Relaxed structures from a DFT study of atomic Cl adsorbed on Co/Si-terminated CoSi(100) precovered with 3.2 Me-amd per nm²

They can include metastable forms and reference structures, such as a clean host or a free molecule. Learned potentials proposed many of the starting structures, and made any amorphous part.

A slab (C20ClCo64H45N10Si64), relaxed in rev-vdW-DF2 with the first 64 atoms held:
204
Lattice="12.4992 0 0 0 12.4992 0 0 0 25" pbc="T T F"
Co 0 2.219 6
Co 6.25 2.219 6
Co 3.125 5.344 6
Co 9.374 5.344 6
Co 0 8.469 6
Co 6.25 8.469 6
Co 3.125 11.594 6
Co 9.374 11.594 6
Si 0.983 0 6.055
Si 7.232 0 6.055
Si 4.107 3.125 6.055
Si 10.357 3.125 6.055
Si 0.983 6.25 6.055
Si 7.232 6.25 6.055
Si 4.107 9.374 6.055
Si 10.357 9.374 6.055
Si 4.687 0.58 6.874
Si 10.937 0.58 6.874
Co 2.468 1.562 6.929
Co 8.718 1.562 6.929
Si 1.562 3.704 6.874
Si 7.812 3.704 6.874
Co 5.593 4.687 6.929
Co 11.842 4.687 6.929
Si 4.687 6.829 6.874
Si 10.937 6.829 6.874
Co 2.468 7.812 6.929
Co 8.718 7.812 6.929
Si 1.562 9.954 6.874
Si 7.812 9.954 6.874
Co 5.593 10.937 6.929
Co 11.842 10.937 6.929
Co 4.687 2.468 8.21
Co 10.937 2.468 8.21
Co 1.562 5.593 8.21
Co 7.812 5.593 8.21
Co 4.687 8.718 8.21
Co 10.937 8.718 8.21
Co 1.562 11.842 8.21
Co 7.812 11.842 8.21
Si 0.58 1.562 8.264
Si 6.829 1.562 8.264
Si 3.704 4.687 8.264
Si 9.954 4.687 8.264
Si 0.58 7.812 8.264
Si 6.829 7.812 8.264
Si 3.704 10.937 8.264
Si 9.954 10.937 8.264
Co 5.344 0 9.139
Co 11.594 0 9.139
Si 3.125 0.983 9.084
Si 9.374 0.983 9.084
Co 2.219 3.125 9.139
Co 8.469 3.125 9.139
Si 0 4.107 9.084
Si 6.25 4.107 9.084
Co 5.344 6.25 9.139
Co 11.594 6.25 9.139
Si 3.125 7.232 9.084
Si 9.374 7.232 9.084
Co 2.219 9.374 9.139
Co 8.469 9.374 9.139
Si 0 10.357 9.084
Si 6.25 10.357 9.084
Co 0.015 2.223 10.42
Co 6.261 2.218 10.42
Co 3.137 5.349 10.42
Co 9.401 5.338 10.413
Co 0.021 8.471 10.424
Co 6.264 8.475 10.425
Co 3.143 11.604 10.426
Co 9.386 11.602 10.426
Si 4.104 3.103 10.49
Si 10.363 3.113 10.496
Si 0.981 6.24 10.486
Si 7.24 6.244 10.459
Si 4.114 9.384 10.484
Si 10.365 9.374 10.489
Si 0.987 12.489 10.503
Si 7.229 12.493 10.503
Si 4.698 0.54 11.346
Si 10.939 0.551 11.298
Si 1.568 3.684 11.32
Si 7.841 3.683 11.296
Co 5.597 4.673 11.303
Co 11.853 4.663 11.35
Si 4.728 6.811 11.31
Si 10.967 6.814 11.319
Co 2.473 7.801 11.315
Co 8.732 7.778 11.271
Si 1.59 9.928 11.335
Si 7.814 9.932 11.301
Co 11.872 10.885 11.331
Co 2.479 1.538 11.36
Co 8.723 1.537 11.357
Co 5.603 10.911 11.357
Co 4.717 2.444 12.604
Co 10.963 2.436 12.593
Co 1.573 5.593 12.598
Co 7.858 5.617 12.556
Co 4.725 8.713 12.583
Co 11.001 8.743 12.597
Co 1.616 11.82 12.601
Co 7.85 11.809 12.602
Si 6.851 1.493 12.806
Si 0.611 1.564 12.829
Si 3.712 4.637 12.765
Si 9.971 4.637 12.781
Si 0.577 7.771 12.821
Si 6.83 7.792 12.818
Si 9.977 10.942 12.847
Si 3.722 10.891 12.861
Si 6.34 4.009 13.379
Si 3.227 7.096 13.375
Si 9.441 7.193 13.384
Co 8.5 9.294 13.365
Co 11.618 12.438 13.351
Co 2.251 3.067 13.472
Co 8.466 3.056 13.484
Co 5.349 6.088 13.525
Co 11.558 6.143 13.527
Co 2.274 9.174 13.544
Co 5.38 12.375 13.513
Si 9.448 0.913 13.643
Si 0.051 4.02 13.622
Si 0.174 10.301 13.619
Si 6.356 10.27 13.645
Si 3.162 0.924 13.652
H 0.138 1.779 15.384
H 5.111 1.97 15.445
N 2.492 3.202 15.393
N 8.665 3.156 15.409
N 12.096 3.798 15.411
H 2.038 5.242 15.427
H 8.378 5.227 15.369
N 5.607 12.431 15.433
N 2.776 0.92 15.468
N 9.079 0.884 15.473
N 11.529 6.032 15.464
N 2.16 9.091 15.468
N 0.104 10.123 15.455
N 6.168 10.189 15.487
H 2.735 11.349 15.51
H 11.081 11.501 15.469
H 11.233 8.087 15.609
H 6.902 8.232 15.574
H 4.156 8.503 15.624
H 8.871 11.308 15.575
Cl 5.524 6.015 15.781
C 5.64 1.243 16.073
H 6.678 1.596 16.137
C 2.687 2.114 16.109
C 8.875 2.067 16.117
C 12.17 2.501 16.067
C 8.414 4.415 16.104
C 2.477 4.484 16.09
C 11.718 4.892 16.109
C 1.101 9.506 16.131
C 5.879 11.344 16.138
C 11.118 7.198 16.237
C 3.254 8.505 16.238
C 11.573 10.822 16.186
C 2.646 12.184 16.214
H 11.167 2.116 16.3
H 3.498 4.812 16.343
C 6.724 9.074 16.251
C 8.89 12.173 16.254
H 10.051 7.131 16.531
H 3.047 7.457 16.52
H 7.435 4.404 16.61
H 10.802 10.143 16.596
H 7.69 9.344 16.721
H 1.655 12.122 16.697
H 9.195 4.653 16.84
H 7.93 12.211 16.777
H 0.264 2.532 16.991
H 1.877 4.445 17.016
H 6.039 8.713 17.033
H 11.979 11.443 17.005
H 9.673 12.024 17.016
H 3.42 12.056 16.989
H 5.201 1.263 17.081
H 11.723 7.329 17.149
H 3.464 9.079 17.16
C 8.865 2.064 17.628
C 2.849 2.196 17.608
C 11.58 4.809 17.611
C 1.002 9.344 17.628
C 5.864 11.293 17.649
H 3.658 2.903 17.852
H 11.332 3.797 17.945
H 1.379 8.357 17.931
H 9.678 1.441 18.03
H 7.919 1.645 18.01
H 8.961 3.074 18.037
H 10.811 5.493 17.988
H 12.469 9.441 17.981
H 5.093 10.575 17.976
H 3.084 1.226 18.056
H 1.941 2.58 18.098
H 0.035 5.093 18.091
H 6.818 10.929 18.058
H 5.647 12.263 18.104
H 1.612 10.1 18.151

A slab (C20ClCo64H45N10Si64), relaxed in rev-vdW-DF2 with the first 64 atoms held:
204
Lattice="12.4992 0 0 0 12.4992 0 0 0 25" pbc="T T F"
Co 0 2.219 6
Co 6.25 2.219 6
Co 3.125 5.344 6
Co 9.374 5.344 6
Co 0 8.469 6
Co 6.25 8.469 6
Co 3.125 11.594 6
Co 9.374 11.594 6
Si 0.983 0 6.055
Si 7.232 0 6.055
Si 4.107 3.125 6.055
Si 10.357 3.125 6.055
Si 0.983 6.25 6.055
Si 7.232 6.25 6.055
Si 4.107 9.374 6.055
Si 10.357 9.374 6.055
Si 4.687 0.58 6.874
Si 10.937 0.58 6.874
Co 2.468 1.562 6.929
Co 8.718 1.562 6.929
Si 1.562 3.704 6.874
Si 7.812 3.704 6.874
Co 5.593 4.687 6.929
Co 11.842 4.687 6.929
Si 4.687 6.829 6.874
Si 10.937 6.829 6.874
Co 2.468 7.812 6.929
Co 8.718 7.812 6.929
Si 1.562 9.954 6.874
Si 7.812 9.954 6.874
Co 5.593 10.937 6.929
Co 11.842 10.937 6.929
Co 4.687 2.468 8.21
Co 10.937 2.468 8.21
Co 1.562 5.593 8.21
Co 7.812 5.593 8.21
Co 4.687 8.718 8.21
Co 10.937 8.718 8.21
Co 1.562 11.842 8.21
Co 7.812 11.842 8.21
Si 0.58 1.562 8.264
Si 6.829 1.562 8.264
Si 3.704 4.687 8.264
Si 9.954 4.687 8.264
Si 0.58 7.812 8.264
Si 6.829 7.812 8.264
Si 3.704 10.937 8.264
Si 9.954 10.937 8.264
Co 5.344 0 9.139
Co 11.594 0 9.139
Si 3.125 0.983 9.084
Si 9.374 0.983 9.084
Co 2.219 3.125 9.139
Co 8.469 3.125 9.139
Si 0 4.107 9.084
Si 6.25 4.107 9.084
Co 5.344 6.25 9.139
Co 11.594 6.25 9.139
Si 3.125 7.232 9.084
Si 9.374 7.232 9.084
Co 2.219 9.374 9.139
Co 8.469 9.374 9.139
Si 0 10.357 9.084
Si 6.25 10.357 9.084
Co 0.015 2.235 10.416
Co 6.28 2.234 10.409
Co 3.143 5.359 10.429
Co 9.394 5.361 10.426
Co 0.016 8.457 10.424
Co 6.258 8.463 10.425
Co 3.137 11.582 10.421
Co 9.383 11.591 10.422
Si 4.115 3.139 10.473
Si 10.358 3.13 10.491
Si 0.991 6.24 10.508
Si 7.229 6.242 10.5
Si 4.107 9.345 10.501
Si 10.354 9.36 10.479
Si 0.984 12.492 10.47
Si 7.238 12.493 10.489
Si 4.705 0.565 11.248
Si 10.925 0.549 11.29
Co 2.486 1.53 11.296
Co 8.728 1.542 11.339
Si 1.587 3.684 11.323
Si 7.837 3.682 11.329
Si 10.972 6.805 11.333
Co 8.711 7.81 11.343
Si 1.582 9.935 11.319
Si 7.82 9.931 11.33
Co 5.611 10.875 11.319
Co 11.849 10.895 11.276
Co 5.608 4.664 11.353
Co 11.86 4.664 11.364
Si 4.702 6.799 11.353
Co 2.477 7.791 11.368
Co 4.746 2.467 12.537
Co 10.967 2.431 12.57
Co 1.594 5.576 12.617
Co 7.851 5.579 12.604
Co 4.709 8.702 12.626
Co 10.973 8.733 12.597
Co 7.832 11.833 12.585
Co 1.601 11.881 12.58
Si 0.579 1.561 12.761
Si 6.88 1.557 12.824
Si 9.987 4.646 12.8
Si 3.716 4.677 12.832
Si 0.599 7.755 12.823
Si 6.819 7.781 12.831
Si 3.708 10.887 12.781
Si 9.937 10.922 12.825
Co 5.341 12.465 13.293
Si 3.267 0.897 13.431
Co 2.263 3.006 13.41
Si 9.458 7.152 13.431
Si 0.059 10.323 13.392
Co 11.609 12.423 13.356
Co 8.534 3.027 13.491
Co 5.393 6.113 13.527
Co 2.186 9.304 13.521
Si 9.466 0.907 13.64
Si 0.09 3.98 13.617
Si 6.314 3.978 13.606
Co 11.615 6.134 13.554
Co 8.439 9.254 13.571
Si 6.326 10.326 13.574
Si 3.186 7.179 13.665
H 6.175 1.678 15.382
H 12.32 1.682 15.37
N 8.795 3.128 15.415
N 5.865 3.745 15.4
N 12.203 3.767 15.42
N 6.195 10.419 15.414
H 4.301 11.28 15.37
N 9.271 0.871 15.489
Cl 2.674 1.869 15.523
H 3.008 4.997 15.47
N 5.62 6.03 15.46
N 11.903 6.049 15.496
N 2.795 7.079 15.482
H 5.514 8.104 15.542
N 2.248 9.327 15.46
N 8.297 9.491 15.491
H 1.929 11.399 15.538
H 8.031 5.082 15.552
H 12.141 8.118 15.627
H 10.293 8.983 15.609
H 9.915 11.401 15.561
H 9.763 4.954 15.764
C 8.811 4.459 16.007
C 9.041 2.046 16.133
C 5.901 2.467 16.098
C 12.207 2.488 16.109
C 5.724 4.88 16.113
C 12.046 4.896 16.137
C 2.498 8.224 16.146
C 7.256 9.992 16.132
C 5.075 11.037 16.108
C 2.766 5.8 16.179
C 5.75 7.269 16.21
C 1.838 10.523 16.192
C 12.024 7.258 16.297
C 9.412 8.966 16.254
C 9.773 12.238 16.253
H 4.91 2.213 16.501
H 9.222 7.913 16.54
H 0.771 10.452 16.488
H 11.257 2.333 16.629
H 1.76 5.589 16.567
H 6.787 7.397 16.573
H 5.361 11.978 16.611
H 10.752 12.453 16.724
H 0.534 2.401 16.83
H 6.636 2.465 16.913
H 11.148 7.422 16.943
H 4.633 10.357 16.855
H 3.477 5.752 17.015
H 0.405 7.215 16.951
H 9.071 11.921 17.04
H 8.688 4.474 17.102
H 5.073 7.328 17.08
H 2.433 10.707 17.101
H 9.65 9.543 17.165
C 9.026 1.999 17.646
C 5.716 4.774 17.618
C 12.016 4.78 17.642
C 7.156 10.08 17.635
C 2.487 8.247 17.659
H 4.95 4.051 17.938
H 11.224 4.078 17.941
H 8.262 1.275 17.974
H 0.464 4.37 18.029
H 6.683 4.399 17.987
H 1.593 8.754 18.045
H 3.36 8.813 18.029
H 6.275 9.521 17.985
H 7.014 11.124 17.957
H 9.983 1.652 18.062
H 8.79 2.965 18.1
H 5.52 5.732 18.107
H 11.823 5.737 18.133
H 2.531 7.244 18.094
H 8.033 9.675 18.146

A slab (C20ClCo64H45N10Si64), relaxed in rev-vdW-DF2 with the first 64 atoms held:
204
Lattice="12.4992 0 0 0 12.4992 0 0 0 25" pbc="T T F"
Co 0 2.219 6
Co 6.25 2.219 6
Co 3.125 5.344 6
Co 9.374 5.344 6
Co 0 8.469 6
Co 6.25 8.469 6
Co 3.125 11.594 6
Co 9.374 11.594 6
Si 0.983 0 6.055
Si 7.232 0 6.055
Si 4.107 3.125 6.055
Si 10.357 3.125 6.055
Si 0.983 6.25 6.055
Si 7.232 6.25 6.055
Si 4.107 9.374 6.055
Si 10.357 9.374 6.055
Si 4.687 0.58 6.874
Si 10.937 0.58 6.874
Co 2.468 1.562 6.929
Co 8.718 1.562 6.929
Si 1.562 3.704 6.874
Si 7.812 3.704 6.874
Co 5.593 4.687 6.929
Co 11.842 4.687 6.929
Si 4.687 6.829 6.874
Si 10.937 6.829 6.874
Co 2.468 7.812 6.929
Co 8.718 7.812 6.929
Si 1.562 9.954 6.874
Si 7.812 9.954 6.874
Co 5.593 10.937 6.929
Co 11.842 10.937 6.929
Co 4.687 2.468 8.21
Co 10.937 2.468 8.21
Co 1.562 5.593 8.21
Co 7.812 5.593 8.21
Co 4.687 8.718 8.21
Co 10.937 8.718 8.21
Co 1.562 11.842 8.21
Co 7.812 11.842 8.21
Si 0.58 1.562 8.264
Si 6.829 1.562 8.264
Si 3.704 4.687 8.264
Si 9.954 4.687 8.264
Si 0.58 7.812 8.264
Si 6.829 7.812 8.264
Si 3.704 10.937 8.264
Si 9.954 10.937 8.264
Co 5.344 0 9.139
Co 11.594 0 9.139
Si 3.125 0.983 9.084
Si 9.374 0.983 9.084
Co 2.219 3.125 9.139
Co 8.469 3.125 9.139
Si 0 4.107 9.084
Si 6.25 4.107 9.084
Co 5.344 6.25 9.139
Co 11.594 6.25 9.139
Si 3.125 7.232 9.084
Si 9.374 7.232 9.084
Co 2.219 9.374 9.139
Co 8.469 9.374 9.139
Si 0 10.357 9.084
Si 6.25 10.357 9.084
Co 0.009 2.216 10.425
Co 6.259 2.224 10.43
Co 3.135 5.344 10.416
Co 9.387 5.348 10.418
Co 0.034 8.476 10.414
Co 6.265 8.479 10.419
Co 3.145 11.593 10.428
Co 9.398 11.596 10.423
Si 7.236 0.005 10.476
Si 4.104 3.116 10.502
Si 10.356 3.12 10.498
Si 0.985 6.235 10.493
Si 7.23 6.239 10.495
Si 4.11 9.367 10.485
Si 10.374 9.376 10.46
Si 0.994 12.494 10.49
Si 10.967 0.549 11.329
Si 4.704 0.557 11.339
Co 2.484 1.504 11.338
Co 8.73 1.515 11.331
Si 1.549 3.666 11.296
Si 7.809 3.688 11.298
Co 5.602 4.67 11.35
Si 4.694 6.811 11.31
Si 10.965 6.81 11.3
Co 2.483 7.775 11.348
Co 8.726 7.809 11.312
Si 1.617 9.931 11.32
Si 7.845 9.942 11.306
Co 5.593 10.936 11.321
Co 11.862 10.932 11.31
Co 11.84 4.665 11.356
Co 10.957 2.429 12.591
Co 4.711 2.454 12.604
Co 1.582 5.547 12.585
Co 7.857 5.59 12.608
Co 4.707 8.723 12.587
Co 10.991 8.737 12.553
Co 7.858 11.846 12.569
Co 1.621 11.854 12.616
Si 6.813 1.534 12.832
Si 3.731 4.667 12.821
Si 0.613 7.749 12.784
Si 6.849 7.788 12.767
Si 3.71 10.902 12.833
Si 9.953 10.895 12.787
Si 0.561 1.51 12.857
Si 9.991 4.638 12.859
Co 2.195 3.059 13.348
Co 8.447 3.072 13.347
Co 5.386 6.208 13.441
Si 9.467 7.157 13.397
Si 0.121 10.241 13.374
Si 6.349 10.247 13.389
Si 9.489 0.916 13.546
Co 11.601 6.192 13.483
Co 2.237 9.222 13.535
Co 8.487 9.249 13.536
Si 3.269 0.944 13.623
Si 6.308 4.065 13.635
Si 3.185 7.081 13.604
Co 5.382 12.322 13.573
Co 11.594 12.285 13.587
Si 0.037 4.03 13.651
H 3.091 4.749 15.314
N 5.748 6.43 15.346
N 9.307 0.834 15.357
H 1.616 2.187 15.447
N 11.75 6.27 15.411
N 2.735 6.802 15.397
H 5.166 8.432 15.409
H 11.645 8.351 15.369
N 3.218 0.882 15.47
H 11.905 1.915 15.497
H 8.552 2.799 15.481
N 12.085 3.99 15.466
N 6.068 4.151 15.465
N 2.419 9.074 15.477
N 11.241 12.107 15.506
N 5.272 12.338 15.508
H 5.492 2.176 15.601
H 2.496 11.143 15.633
H 7.25 11.655 15.684
H 7.364 1.501 15.807
Cl 8.836 9.519 15.763
H 0.488 11.021 15.789
C 8.406 1.796 15.956
C 5.784 7.737 15.994
H 6.808 8.147 16.03
C 10.16 0.094 16.094
C 11.853 5.163 16.112
C 6.075 5.381 16.059
C 2.806 5.51 16.056
C 11.585 7.542 16.105
C 2.53 7.919 16.118
C 4.228 0.311 16.165
C 2.162 1.573 16.183
C 11.799 2.761 16.184
C 5.564 3.048 16.257
C 2.684 10.267 16.259
C 12.074 11.246 16.337
C 6.337 11.704 16.284
H 1.829 5.208 16.466
H 1.44 0.878 16.646
H 10.762 2.761 16.558
H 4.55 3.266 16.64
H 10.594 7.626 16.584
H 3.746 10.286 16.566
H 11.559 10.297 16.571
H 6.078 10.662 16.552
H 3.56 5.495 16.861
H 12.372 7.709 16.86
H 8.594 1.939 17.032
H 2.552 2.256 16.958
H 12.468 2.602 17.049
H 5.391 7.691 17.024
H 6.204 2.795 17.123
H 2.07 10.348 17.174
H 6.564 12.252 17.215
H 12.359 11.735 17.288
C 6.501 5.494 17.503
C 11.677 5.134 17.609
H 7.222 6.317 17.613
C 2.486 7.856 17.625
C 9.877 12.338 17.551
C 4.128 0.253 17.671
H 8.848 0.104 17.813
H 6.978 4.567 17.844
H 10.002 11.268 17.763
H 10.679 4.735 17.861
H 3.082 0.205 17.994
H 11.753 6.133 18.048
H 2.234 6.852 17.982
H 1.745 8.56 18.027
H 4.577 1.15 18.132
H 12.417 4.479 18.091
H 3.463 8.133 18.057
H 4.649 11.877 18.072
H 10.565 0.401 18.205
H 5.654 5.708 18.177

A slab (C20ClCo64H45N10Si64), relaxed in rev-vdW-DF2 with the first 64 atoms held:
204
Lattice="12.4992 0 0 0 12.4992 0 0 0 25" pbc="T T F"
Co 0 2.219 6
Co 6.25 2.219 6
Co 3.125 5.344 6
Co 9.374 5.344 6
Co 0 8.469 6
Co 6.25 8.469 6
Co 3.125 11.594 6
Co 9.374 11.594 6
Si 0.983 0 6.055
Si 7.232 0 6.055
Si 4.107 3.125 6.055
Si 10.357 3.125 6.055
Si 0.983 6.25 6.055
Si 7.232 6.25 6.055
Si 4.107 9.374 6.055
Si 10.357 9.374 6.055
Si 4.687 0.58 6.874
Si 10.937 0.58 6.874
Co 2.468 1.562 6.929
Co 8.718 1.562 6.929
Si 1.562 3.704 6.874
Si 7.812 3.704 6.874
Co 5.593 4.687 6.929
Co 11.842 4.687 6.929
Si 4.687 6.829 6.874
Si 10.937 6.829 6.874
Co 2.468 7.812 6.929
Co 8.718 7.812 6.929
Si 1.562 9.954 6.874
Si 7.812 9.954 6.874
Co 5.593 10.937 6.929
Co 11.842 10.937 6.929
Co 4.687 2.468 8.21
Co 10.937 2.468 8.21
Co 1.562 5.593 8.21
Co 7.812 5.593 8.21
Co 4.687 8.718 8.21
Co 10.937 8.718 8.21
Co 1.562 11.842 8.21
Co 7.812 11.842 8.21
Si 0.58 1.562 8.264
Si 6.829 1.562 8.264
Si 3.704 4.687 8.264
Si 9.954 4.687 8.264
Si 0.58 7.812 8.264
Si 6.829 7.812 8.264
Si 3.704 10.937 8.264
Si 9.954 10.937 8.264
Co 5.344 0 9.139
Co 11.594 0 9.139
Si 3.125 0.983 9.084
Si 9.374 0.983 9.084
Co 2.219 3.125 9.139
Co 8.469 3.125 9.139
Si 0 4.107 9.084
Si 6.25 4.107 9.084
Co 5.344 6.25 9.139
Co 11.594 6.25 9.139
Si 3.125 7.232 9.084
Si 9.374 7.232 9.084
Co 2.219 9.374 9.139
Co 8.469 9.374 9.139
Si 0 10.357 9.084
Si 6.25 10.357 9.084
Co 0.012 2.225 10.42
Co 6.276 2.213 10.413
Co 9.395 5.346 10.424
Co 3.139 5.35 10.425
Co 0.018 8.479 10.426
Co 6.262 8.477 10.426
Co 3.137 11.592 10.42
Co 9.389 11.597 10.42
Si 4.116 3.119 10.459
Si 10.356 3.115 10.486
Si 7.24 6.249 10.489
Si 0.99 6.259 10.484
Si 4.104 9.368 10.503
Si 10.362 9.365 10.503
Si 0.979 12.477 10.49
Si 7.238 12.487 10.496
Si 4.716 0.558 11.295
Si 10.943 0.559 11.32
Co 2.472 1.548 11.303
Co 8.728 1.538 11.35
Si 1.603 3.686 11.31
Si 7.842 3.69 11.319
Co 5.607 4.654 11.271
Co 11.847 4.676 11.315
Si 4.689 6.807 11.301
Si 10.965 6.803 11.335
Co 8.747 7.761 11.331
Si 1.573 9.915 11.346
Si 7.814 9.926 11.298
Co 2.478 7.786 11.357
Co 5.599 10.911 11.357
Co 11.854 10.913 11.36
Co 4.733 2.492 12.555
Co 10.947 2.469 12.598
Co 1.6 5.588 12.583
Co 7.876 5.619 12.597
Co 4.725 8.684 12.602
Co 10.99 8.695 12.601
Co 1.592 11.819 12.603
Co 7.839 11.811 12.593
Si 0.587 1.512 12.765
Si 6.846 1.513 12.781
Si 9.951 4.647 12.821
Si 3.705 4.667 12.818
Si 6.852 7.817 12.847
Si 3.726 10.868 12.806
Si 9.985 10.938 12.83
Si 0.597 7.766 12.862
Si 3.215 0.885 13.379
Si 0.102 3.971 13.375
Si 6.316 4.068 13.383
Co 5.375 6.17 13.365
Co 8.493 9.314 13.351
Co 2.225 2.963 13.525
Co 8.434 3.018 13.527
Co 11.648 6.049 13.544
Co 2.255 9.25 13.513
Co 5.341 12.431 13.484
Co 11.626 12.441 13.472
Si 9.425 0.896 13.623
Si 3.231 7.146 13.645
Si 9.548 7.176 13.619
Si 6.324 10.287 13.644
Si 0.037 10.298 13.652
N 5.542 0.033 15.408
N 11.867 0.077 15.394
N 8.972 0.675 15.412
H 5.25 2.104 15.368
H 11.414 2.117 15.428
N 2.483 9.307 15.433
H 9.507 11.154 15.385
H 1.984 11.344 15.446
N 8.405 2.909 15.463
N 11.534 5.966 15.468
N 9.479 6.998 15.455
N 3.044 7.065 15.487
H 12.109 8.224 15.51
H 7.954 8.375 15.468
N 5.956 10.26 15.474
N 12.151 10.294 15.468
H 8.107 4.964 15.608
H 3.776 5.107 15.574
H 1.031 5.378 15.624
H 5.742 8.186 15.577
Cl 2.4 2.89 15.781
C 5.292 1.292 16.104
C 11.852 1.359 16.091
C 8.595 1.769 16.109
C 10.475 6.382 16.131
C 2.756 8.22 16.138
C 2.518 10.619 16.071
H 3.556 10.974 16.126
C 5.753 11.444 16.117
C 12.063 11.487 16.109
C 9.046 11.878 16.069
C 7.995 4.075 16.237
C 0.129 5.381 16.238
C 8.447 7.698 16.185
C 12.022 9.059 16.214
H 0.374 1.686 16.343
C 3.599 5.95 16.252
C 5.766 9.051 16.256
H 8.044 11.496 16.309
H 6.927 4.007 16.533
H 12.421 4.333 16.521
H 4.315 1.279 16.615
H 7.677 7.019 16.596
H 4.565 6.219 16.721
H 11.03 8.997 16.697
H 6.076 1.532 16.835
H 4.807 9.092 16.782
H 11.253 1.319 17.016
H 2.914 5.59 17.034
H 8.853 8.32 17.003
H 0.296 8.931 16.989
H 6.55 8.899 17.015
H 9.645 11.908 16.99
H 8.6 4.207 17.148
H 2.087 10.64 17.082
H 0.339 5.955 17.159
C 8.46 1.69 17.613
C 10.376 6.221 17.628
C 2.74 8.169 17.649
C 5.743 11.444 17.628
C 12.228 11.57 17.608
H 8.224 0.676 17.95
H 10.754 5.235 17.931
H 0.536 12.278 17.85
H 7.684 2.367 17.988
H 9.345 6.319 17.981
H 1.97 7.451 17.976
H 6.542 10.805 18.031
H 4.788 11.046 18.01
H 5.86 12.452 18.034
H 9.411 1.986 18.09
H 3.694 7.806 18.058
H 2.522 9.139 18.104
H 12.466 10.6 18.055
H 11.319 11.952 18.1
H 10.987 6.977 18.151
